Computed values

At the LDA (VWN) level, a sheet of InTe (two layers, parallel, Te over a hollow) (remark: doubtful: it includes the strain energy of another functional's geometry) shows an interlayer binding energy of the bilayer of 0.179 J/m2. According to DFT (LDA), an isolated sheet of MoS₂ (two layers, turned 180°, S over Mo) has an interlayer binding energy of the bilayer of 0.287 J/m2. At the PET-MAD-S 1.6+D3(BJ) (machine-learned potential) level, an isolated sheet of BiSbTe₃ (two layers, turned 180°, Te over a deeper Te) shows an interlayer binding energy of the bilayer of 0.315 J/m2. At the PBE+D3(BJ) level, a sheet of WSSe (two layers, parallel, S over W) shows an interlayer binding energy of the bilayer of 0.553 J/m2. At the r2SCAN+rVV10 level, an isolated sheet of ZrSSe (two layers, turned 180°, S over S) shows an interlayer binding energy of the bilayer of 0.254 J/m2. At the DFT (LDA) level, an isolated sheet of BiSbSe₂Te (two layers, parallel, Se over Bi) shows an interlayer binding energy of the bilayer of 0.214 J/m2. At the r2SCAN+D3(BJ) level, an isolated sheet of InGaTe₂ (two layers, parallel, Te over a hollow) shows an interlayer binding energy of the bilayer of 0.235 J/m2. According to rev-vdW-DF2, an isolated sheet of MoTe₂ (two layers, parallel, Te over Te) has an interlayer binding energy of the bilayer of 0.211 J/m2.